Calculated properties

Calculations on Ir(hfac)(CO)2 adsorbed on Ir(111) precovered with 5.0 O per nm² (1.61 nm² cell, hfac: hexafluoroacetylacetonate) with RPBE//rev-vdW-DF2 (remark: the same calculation in rev-vdW-DF2 missed its lab check on clean surfaces) yield an adsorption energy (negative if bound) of -0.18 eV and a change in adsorption energy from the clean surface (positive if weaker) of -0.11 eV.